Cu_3 on the (101) surface of α-cristobalite SiO2 bearing 4.9 Cl atoms per nm², lowest-energy flat-lying configuration
functional: r2SCAN+rVV10
remark: the flat form may be barely stable, or a saddle
shortest Cu-Cu bond length in the cluster: 2.27 Å
d_min to surface Cl: 2.42 Å
sum of the Bader charges of the cluster atoms: 0.05 e
ms of the cluster (Hirshfeld, net): 0.9 μB
adhesion energy relative to the free cluster frozen in its supported geometry (positive = bound): 1.01 eV

a 6-atom Cu cluster on Ru(0001), with a quarter layer of O in hcp hollows (2×2), lowest flat-lying form
functional: r2SCAN+rVV10
remark: the slab's magnetism may be an artefact
shortest Cu-Cu bond length in the cluster: 2.38 Å
d_min to surface O: 1.97 Å
sum of the Bader charges of the cluster atoms: 1.27 e
ms of the cluster (Hirshfeld, net): 0.0 μB
adhesion energy relative to the free cluster frozen in its supported geometry (positive = bound): 10.72 eV